When the reaction [C2H5S]* + HfCp(NMe2)3 → NMe2* + [C2H5S]Hf(C5H5)(NMe2)2 (HfCp(NMe2)3 = (cyclopentadienyl)tris(dimethylamido)hafnium) at a full inhibitor layer of ethanethiol (bound by EtSH + OH* → C2H5S* + H2O; 3.3 per nm²) on amorphous HfO2 with 6.7 OH per 100 Å² of surface (lateral cell area 1.19 nm², under 10 Pa of gas) is calculated with transition-state theory on HSE06-D3(BJ)//r²SCAN+rVV10 (remark: not checked against measurements; an unconfirmed saddle; one patch of a glass that a learned potential made; with estimated vibrations), the log10 of the rate constant of the reaction from the adsorbed state in s⁻¹ (250 °C) is -2.3. When the reaction PhSH → SPh* + H* (by S-H scission, opening one of the surface's Si-O bonds; PhSH = benzenethiol) on amorphous SiO2 with 4.1 OH per nm² (1.45 nm² cell, gas at 10 Pa) is calculated with transition-state theory on optB88-vdW//r²SCAN+rVV10 (remark: r2SCAN+rVV10 missed its lab check on sticking probabilities; one patch of a glass that a learned potential made; the slab has a lower form; with estimated vibrations), the log10 of the rate constant of the reaction from the adsorbed state in s⁻¹ (250 °C) is -3.9. We ran transition-state theory on HSE06-D3(BJ)//r²SCAN+rVV10 on the reaction C3H9Si* + H2O → C3H10OSi + H* at a full inhibitor layer of (dimethylamino)trimethylsilane (bound by SiMe3(NMe2) + H* → SiC3H9* + C2H7N; 2.7 per nm²) on amorphous Al2O3 with 7.2 OH per 100 Å² of surface (lateral cell area 1.11 nm², under 10 Pa of gas) (remark: r2SCAN+rVV10 missed its lab check on layers' densities and losses; a higher saddle may lie on the way; a lower path may exist; one patch of a glass that a learned potential made; the slab has a lower form; with estimated vibrations) and found that its log10 of the rate constant of the reaction from the adsorbed state in s⁻¹ (250 °C) is -4.1. We ran transition-state theory on rev-vdW-DF2//r²SCAN+rVV10 on the reaction Mo(CO)6 → Mo(CO)6* (between the inhibitors) at a full inhibitor layer of 2,2,6,6-tetramethyl-3,5-heptanedione (enol) (bound by Hthd → C11H19O2* + ½ H2; 1.3 per nm²) on bare W(110) (1.48 nm² cell, gas at 10 Pa) (remark: not checked against measurements; from a constrained structure, not a true saddle; its electronic state is in doubt; the top may be a constrained point on the way into the layer; with estimated vibrations) and found that its log10 of the rate constant of the reaction from the adsorbed state in s⁻¹ (250 °C) is -1.8. We ran transition-state theory on optB88-vdW//r²SCAN+rVV10 on the reaction N-H* + Hf(NMe2)4 → N-Hf(NMe2)3* + HNMe2 (Hf(NMe2)4 = tetrakis(dimethylamido)hafnium) at a full inhibitor layer of benzotriazole (bound by benzotriazole + NH2* → C6H4N3* + NH3; 3.4 per nm²) on amorphous Si3N4 film surface with NH2 and NH site densities of 4.3 and 4.3 nm⁻², respectively (lateral cell area 1.16 nm², under 10 Pa of gas) (remark: not checked against measurements; from a constrained structure, not a true saddle; its edge-sharing tetrahedra may be unusually reactive; one patch of a glass that a learned potential made; the slab has a lower form; with estimated vibrations) and found that its log10 of the rate constant of the reaction from the adsorbed state in s⁻¹ (250 °C) is -30.9. When the reaction Ru(tmm)(CO)3 → C7H5O3Ru* + H* (by C-H scission; Ru(tmm)(CO)3 = tricarbonyl(trimethylenemethane)ruthenium) at a full inhibitor layer of HCOOH (bound by HCOOH → CHO2* + ½ H2; 7.6 per nm²) on clean Ru(0001) (lateral cell area 1.57 nm², under 10 Pa of gas) is calculated with transition-state theory on optB88-vdW//r²SCAN+rVV10 (remark: not checked against measurements; a higher saddle may lie on the way; an unconfirmed saddle; the inhibitors move aside, over an unknown barrier; with estimated vibrations), the log10 of the rate constant of the reaction from the adsorbed state in s⁻¹ (250 °C) is -17.3. We ran transition-state theory on rev-vdW-DF2//r²SCAN+rVV10 on the reaction SiMe3(OMe) → SiMe3* + OMe* (SiMe3(OMe) = methoxytrimethylsilane) on bare Mo(110) (1.12 nm² cell, gas at 10 Pa) (remark: this method missed its lab check on sticking probabilities) and found that its log10 of the rate constant of the reaction from the adsorbed state in s⁻¹ (250 °C) is 7.1.